PBEsol run on monoclinic Ge2 Si2 V3 W1 (space group No. 6), +4.5% shear deformation between [010] and [100] finished: DOS near EF (about ±0.2 eV) = 0.645 states/eV per atom, strain energy = 0.527 meV/atom, τ_shear = 0.353 GPa
PBE run on half-Heusler ErNiSb (space group No. 216) (remark: doubtful) finished: DOS near EF (about ±0.2 eV) = 5.644 states/eV per atom, electron spin polarization in an energy window around EF = -95.59 %
PBEsol run on monoclinic Cu₃Al₂ intermetallic (space group No. 12) finished: DOS near EF (about ±0.2 eV) = 0.207 states/eV per atom
PBEsol run on TiWCN (space group P3m1), -3% uniaxial strain along [0001], other dimensions held finished: DOS near EF (about ±0.2 eV) = 0.520 states/eV per atom, average band velocity magnitude at EF = 2.456 10⁵ m/s, maximum atom-resolved spin moment = 0.001 Bohr magnetons, strain energy = 23.55 meV/atom, uniaxial normal stress (compression negative) = -25.95 GPa
PBEsol run on HfWN2 (space group P-6m2), at 4 GPa finished: DOS near EF (about ±0.2 eV) = 0.360 states/eV per atom, average band velocity magnitude at EF = 2.879 10⁵ m/s
PBEsol run on tetragonal CoNi₆Cu intermetallic (space group No. 123), -1.6% axial strain in the [001] direction finished: DOS near EF (about ±0.2 eV) = 1.174 states/eV per atom, electron spin polarization in an energy window around EF = -71.73 %, maximum atom-resolved spin moment = 1.824 Bohr magnetons, strain energy = 1.749 meV/atom
PBEsol run on hexagonal titanium selenide TiSe (space group No. 194), cell parameters taken from TiTe finished: DOS near EF (about ±0.2 eV) = 0.831 states/eV per atom
r2SCAN run on rhombohedral As2 Ga1 In2 P5 (space group No. 160) finished: DOS near EF (about ±0.2 eV) = 0.096 states/eV per atom
PBEsol run on tetragonal tantalum zirconium nitride TaZrN (space group No. 129), cell parameters taken from TaMoN finished: DOS near EF (about ±0.2 eV) = 0.632 states/eV per atom
PBEsol run on tetragonal cobalt palladium germanide CoPdGe (space group No. 129), cell parameters taken from IrPdGe finished: DOS near EF (about ±0.2 eV) = 1.186 states/eV per atom, electron spin polarization in an energy window around EF = -56.09 %, maximum atom-resolved spin moment = 0.508 Bohr magnetons
PBE+D3 run on AuTe2I (space group Pmma) (remark: doubtful) finished: DOS near EF (about ±0.2 eV) = 0.169 states/eV per atom
PBEsol run on tetragonal C1 Si3 (space group No. 115) finished: DOS near EF (about ±0.2 eV) = 0.152 states/eV per atom, average band velocity magnitude at EF = 4.035 10⁵ m/s
LDA run on trigonal ordered Sn₀.₂₅Si₀.₂₅Ge₀.₅ (space group No. 156), (0001)-plane biaxial strain: +2%, cell clamped out of plane finished: DOS near EF (about ±0.2 eV) = 0.056 states/eV per atom, strain energy = 9.493 meV/atom, mean in-plane stress (negative in compression) = 3.098 GPa
PBE run on Nb4BPTe2 (space group P-3m1), -0.75% biaxial strain in the (0001) plane finished: DOS near EF (about ±0.2 eV) = 0.582 states/eV per atom, strain energy = 1.096 meV/atom, mean in-plane stress (negative in compression) = -1.109 GPa
r2SCAN+rVV10 run on tetragonal gadolinium nickel silicide GdNi₂Si₂ (space group No. 139) finished: DOS near EF (about ±0.2 eV) = 0.613 states/eV per atom, electron spin polarization in an energy window around EF = -17.63 %, maximum atom-resolved spin moment = 6.825 Bohr magnetons
PBE+D3(BJ) run on hexagonal tantalum zirconium sulfide TaZrS₄ (space group No. 187) finished: DOS near EF (about ±0.2 eV) = 0.441 states/eV per atom
LDA run on InBi (space group Immm) finished: DOS near EF (about ±0.2 eV) = 0.448 states/eV per atom, average band velocity magnitude at EF = 11.42 10⁵ m/s
LDA run on tetragonal As1 Bi1 Ga2 (space group No. 115), cell parameters taken from In₂AsBi finished: DOS near EF (about ±0.2 eV) = 0.506 states/eV per atom, average band velocity magnitude at EF = 7.920 10⁵ m/s
PBEsol run on monoclinic NiFe intermetallic (space group No. 12), (001) biaxial strain, ε = +0.75% finished: DOS near EF (about ±0.2 eV) = 0.858 states/eV per atom, average band velocity magnitude at EF = 3.006 10⁵ m/s, electron spin polarization in an energy window around EF = -59.38 %, maximum atom-resolved spin moment = 2.542 Bohr magnetons, strain energy = 1.132 meV/atom, mean in-plane stress (negative in compression) = 2.330 GPa; vs experiment: unstrained Fe0.5Ni0.5 (alloy, Fm-3m): ordered moment 2.54 μB (single crystal, for Fe, 300 K, disordered, neutron scattering)
PBE run on tetragonal Cd1 Cl1 I2 Mg2 P1 (space group No. 123), -2% axial strain in the [001] direction finished: DOS near EF (about ±0.2 eV) = 0.097 states/eV per atom, strain energy = 2.592 meV/atom, uniaxial normal stress (compression negative) = -1.490 GPa
r2SCAN run on trigonal gold gallium selenide AuGaSe₂ (space group No. 156) finished: DOS near EF (about ±0.2 eV) = 0.237 states/eV per atom
PBEsol run on rhombohedral barium niobium oxide BaNb₃O₆ (space group No. 160), uniaxial strain ∥ [0001]: +1%, transverse dimensions constant finished: DOS near EF (about ±0.2 eV) = 0.366 states/eV per atom, strain energy = 1.444 meV/atom, uniaxial normal stress (compression negative) = 3.672 GPa
LDA run on monoclinic Cu3 P1 S4 (space group No. 6), (001) biaxial strain, ε = +0.8% finished: DOS near EF (about ±0.2 eV) = 0.367 states/eV per atom, strain energy = 1.241 meV/atom, mean in-plane stress (negative in compression) = 1.471 GPa
PBEsol run on hexagonal Co3 Ge1 Si2 Ti3 (space group No. 189) finished: DOS near EF (about ±0.2 eV) = 0.769 states/eV per atom, maximum atom-resolved spin moment = 0.000 Bohr magnetons